DFT results

Within r2SCAN+rVV10, ScInSe3 (space group Cmc21, orthorhombic) is found to have an average Bader charge of Sc of 1.80 e, an average Bader charge of In of 1.20 e and an average Bader charge of Se of -1.00 e.
Within r2SCAN+rVV10, BaPaS3 (space group Pnma, orthorhombic) is found to have an average Bader charge of Ba of 1.53 e, an average Bader charge of Pa of 2.24 e and an average Bader charge of S of -1.25 e.
Within r2SCAN meta-GGA, CaY3Au2 (space group Pmc21, orthorhombic) is found to have an average Bader charge of Ca of 1.31 e, an average Bader charge of Y of 1.46 e and an average Bader charge of Au of -2.85 e.
Within r2SCAN meta-GGA, LaInO3 (space group Imma, orthorhombic) is found to have an average Bader charge of La of 2.14 e, an average Bader charge of In of 1.95 e and an average Bader charge of O of -1.36 e.
C13H14N2O5S (space group P-1, triclinic) was studied in r2SCAN+rVV10, where its average Bader charge of C equals 0.43 e, its average Bader charge of H equals 0.23 e, its average Bader charge of O equals -1.23 e, its average Bader charge of N equals -1.29 e and its average Bader charge of S equals -0.01 e.
CaMg2In3 (space group P63/mmc, hexagonal) was studied in r2SCAN meta-GGA, where its average Bader charge of Ca equals 1.31 e, its average Bader charge of Mg equals 1.32 e and its average Bader charge of In equals -1.32 e.
Within r2SCAN+rVV10, Ba4PbAt4 (space group C2/m, monoclinic) is found to have an average Bader charge of Ba of 1.32 e, an average Bader charge of Pb of -2.12 e and an average Bader charge of At of -0.79 e.
Within r2SCAN meta-GGA, Ti6CON (space group P42nm, tetragonal) is found to have an average Bader charge of Ti of 1.00 e, an average Bader charge of C of -2.44 e, an average Bader charge of O of -1.53 e and an average Bader charge of N of -2.04 e.
Within r2SCAN+U, Sr2TiMoO6 (space group C2/m, monoclinic) is found to have an average Bader charge of Sr of 1.63 e, an average Bader charge of Ti of 2.37 e, an average Bader charge of Mo of 2.35 e and an average Bader charge of O of -1.33 e.
W2TeSe3 (space group P-6m2) was studied in r2SCAN+rVV10, where its average Bader charge of W equals 1.06 e, its average Bader charge of Te equals -0.32 e and its average Bader charge of Se equals -0.60 e.
La2NiP (space group Cmcm, orthorhombic) was studied in r2SCAN+rVV10, where its average Bader charge of La equals 1.44 e, its average Bader charge of Ni equals -1.09 e and its average Bader charge of P equals -1.79 e.
CsPaUO6 (space group Imma) was studied in r2SCAN meta-GGA, where its average Bader charge of Cs equals 0.93 e, its average Bader charge of Pa equals 3.01 e, its average Bader charge of U equals 3.03 e and its average Bader charge of O equals -1.16 e.
Ba4SrSn3O12 (space group Im-3m) was studied in r2SCAN meta-GGA, where its average Bader charge of Ba equals 1.60 e, its average Bader charge of Sr equals 1.57 e, its average Bader charge of Sn equals 2.54 e and its average Bader charge of O equals -1.30 e.
Ti5VRu6 (space group Immm) was studied in r2SCAN meta-GGA, where its average Bader charge of Ti equals 1.45 e, its average Bader charge of V equals 1.09 e and its average Bader charge of Ru equals -1.39 e.
Within r2SCAN meta-GGA, NiSnTe (space group Pca21) is found to have an average Bader charge of Ni of -0.22 e, an average Bader charge of Sn of 0.50 e and an average Bader charge of Te of -0.28 e.
Rb3Tl2S4 (space group C2/c, monoclinic) was studied in r2SCAN+rVV10, where its average Bader charge of Rb equals 0.82 e, its average Bader charge of Tl equals 0.75 e and its average Bader charge of S equals -0.99 e.
Fr2TlInBr6 (space group Fm-3m, cubic) was studied in r2SCAN+rVV10, where its average Bader charge of Fr equals 0.88 e, its average Bader charge of Tl equals 0.69 e, its average Bader charge of In equals 1.51 e and its average Bader charge of Br equals -0.66 e.
Within r2SCAN meta-GGA, Y3Cu2Zn4 (space group C2/m, monoclinic) is found to have an average Bader charge of Y of 1.66 e, an average Bader charge of Cu of -0.95 e and an average Bader charge of Zn of -0.77 e.
Y2NiAl8 (space group P4/mmm) was studied in r2SCAN meta-GGA, where its average Bader charge of Y equals 1.26 e, its average Bader charge of Ni equals -3.36 e and its average Bader charge of Al equals 0.10 e.
Within r2SCAN+rVV10, Cs3RbK2I6 (space group C2/m, monoclinic) is found to have an average Bader charge of Cs of 0.81 e, an average Bader charge of Rb of 0.82 e, an average Bader charge of K of 0.84 e and an average Bader charge of I of -0.82 e.
La4AgAl3 (space group P4/mmm) was studied in r2SCAN meta-GGA, where its average Bader charge of La equals 1.12 e, its average Bader charge of Ag equals -1.08 e and its average Bader charge of Al equals -1.13 e.
BaSrBiNbO6 (space group P222, orthorhombic) was studied in r2SCAN meta-GGA, where its average Bader charge of Ba equals 1.60 e, its average Bader charge of Sr equals 1.65 e, its average Bader charge of Bi equals 1.92 e, its average Bader charge of Nb equals 2.84 e and its average Bader charge of O equals -1.33 e.
Hf4GeN2 (space group Cmcm, orthorhombic) was studied in r2SCAN meta-GGA, where its average Bader charge of Hf equals 1.48 e, its average Bader charge of Ge equals -1.90 e and its average Bader charge of N equals -2.00 e.
KGaAl2Br8 (space group R-3, rhombohedral) was studied in r2SCAN+rVV10, where its average Bader charge of K equals 0.90 e, its average Bader charge of Ga equals 0.72 e, its average Bader charge of Al equals 2.36 e and its average Bader charge of Br equals -0.79 e.
SrGa2(SeO3)4 (space group P-1, triclinic) was studied in r2SCAN meta-GGA, where its average Bader charge of Sr equals 1.72 e, its average Bader charge of Ga equals 2.06 e, its average Bader charge of Se equals 2.08 e and its average Bader charge of O equals -1.18 e.
Within r2SCAN+rVV10, WMo2Te6 (space group P-6m2) is found to have an average Bader charge of W of 0.73 e, an average Bader charge of Mo of 0.68 e and an average Bader charge of Te of -0.35 e.
Within r2SCAN meta-GGA, Ba2Pd3ZnGe4 (space group P-4m2, tetragonal) is found to have an average Bader charge of Ba of 1.26 e, an average Bader charge of Pd of -0.66 e, an average Bader charge of Zn of 0.13 e and an average Bader charge of Ge of -0.17 e.
Within r2SCAN meta-GGA, CuTi4S8 (space group F-43m, cubic) is found to have an average Bader charge of Cu of 0.63 e, an average Bader charge of Ti of 1.84 e and an average Bader charge of S of -1.00 e.
Within r2SCAN meta-GGA, Ba2SrO3 (space group Fddd, orthorhombic) is found to have an average Bader charge of Ba of 1.47 e, an average Bader charge of Sr of 1.55 e and an average Bader charge of O of -1.50 e.
Within r2SCAN meta-GGA, Mg3Pd2PtGa3 (space group P-62m, hexagonal) is found to have an average Bader charge of Mg of 1.60 e, an average Bader charge of Pd of -1.71 e, an average Bader charge of Pt of -1.89 e and an average Bader charge of Ga of 0.17 e.
Within r2SCAN+rVV10, Tl2SbCl5 (space group C2, monoclinic) is found to have an average Bader charge of Tl of 0.77 e, an average Bader charge of Sb of 1.68 e and an average Bader charge of Cl of -0.64 e.
Within r2SCAN+rVV10, AgSn2Se4 (space group I-4) is found to have an average Bader charge of Ag of 0.29 e, an average Bader charge of Sn of 1.10 e and an average Bader charge of Se of -0.62 e.